DFT results

Task: estimate the r2SCAN+rVV10, against HSE06's band edges result for interstitial H in orthorhombic GeS [Pnma].
Answer: defect donor level below the conduction band edge 0.36 eV, energy of the defect's acceptor level (E_VBM = 0) 0.65 eV, ionisation energy of the defect's deepest level with respect to the closer band edge 0.36 eV and defect formation energy of interstitial hydrogen in the +1 charge state for EF at the top of the valence band 0.83 eV